{"compound": "SrBe(PO4)F", "space_group": "P21/c", "method": "G0W0 from r2SCAN", "computed band gap by G0W0 [eV]": 9.73}
{"compound": "trigonal silver hexafluorosilicate", "space_group": "P-3m1", "method": "G0W0 from r2SCAN", "computed band gap by G0W0 [eV]": 6.14}
{"compound": "cubic SnPdZr", "space_group": "F-43m", "method": "G0W0 from r2SCAN", "computed band gap by G0W0 [eV]": 0.68}
{"compound": "monoclinic Zr4Sr3BaO12", "space_group": "Pm", "method": "G0W0 from r2SCAN", "computed band gap by G0W0 [eV]": 5.71}